Simulation summary

[MS1] CoCu7 in Fm-3m (remark: not the ground state; doubtful): cell volume per atom = 11.4 A^3/atom
[DFT-r2SCAN] RuCuAl4 in P4/mmm, biaxially strained by +1.5% in the (001) plane (remark: doubtful): energy relative to the unstrained structure = 3.565 meV per atom
[evGW0@r2SCAN] Ca2HgO3 in P-3m1: calculated Eg = 2.80 eV
[SevenNet-0 (machine-learned potential)] YbNi2Ge2 in I4/mmm, -1.5% strain applied along the [001] axis: energy relative to the unstrained structure = 0.664 meV per atom, uniaxial stress σ (positive in tension) = -0.885 GPa
[DFT (LDA)] ZrSn3S7Te in P3m1, uniaxial [1-100] strain of +1.6%, laterally clamped: average DOS within approximately ±0.4 eV of the Fermi level = 0.161 states/eV per atom
[optB86b-vdW] CsSnI2Br perovskite in P4/mmm: average electron effective mass = 0.08 mₑ
[DFT-PBEsol] Mg4La2NdPd4 in Immm, on the lattice of Mg4La2NdAg4: max. atomic spin moment ms = 3.247 μ_B
[DFT-PBEsol] K2AuLiTe2 in C2/m: average distance from the Li site to its 4 nearest neighbors = 2.615 Å
[RPA@r2SCAN] Mo2W5 in R-3m: formation energy per atom = 0.01 eV atom⁻¹
[DFT-r2SCAN] Ca3CoO in Pm-3m, parallel spins: cell volume per atom = 21.6 A^3/atom
[DFT-r2SCAN] U2Fe3Ge in P63/mmc: calculated Eg = 0.00 eV
[revTPSS] MgHg2Te3 in Cc: mh* (harmonic average over directions) = 0.129 mₑ
[r2SCAN+rVV10] NaBa4Ta3O12 in Im-3m: cell volume per atom = 14.1 A^3/atom
[rMGGAC] Fe3Pt4In in Pmmm (remark: doubtful): calculated Eg = 0.00 eV
[PET-OMat-S (machine-learned potential)] NaLiSnF6 in P312: Voigt–Reuss–Hill shear modulus = 26.36 GPa, Hill Young's modulus EH = 66.90 GPa, elastic stiffness constant C11 = 77.74 GPa, elastic stiffness constant C12 = 27.57 GPa, elastic stiffness constant C13 = 34.40 GPa, elastic stiffness constant C33 = 88.56 GPa
[revPBE0] K2Sn4SeS7 in P1: calculated smallest direct gap = 3.616 eV